DFT results

Compound  Case  Method  Remark  d_avg of the bonds involved in the stretching mode [angstrom]
α-cristobalite SiO2(101) with 4.9 single silanols per nm²  band of the symmetric Ir-C stretch of CH bonded to two C and Ir (mixed with the skeletal bend at CH bonded to two C and Ir; one mode per cell) at the reacting site after the step O-H* + Ir(EtCp)(cod) → O-Ir(cod)* + EtCpH (cod = 1,5-cyclooctadiene), 1.6 nm² cell  DFT (PBEsol)  another conformer than in r2SCAN+rVV10; the product may have lower forms  2.072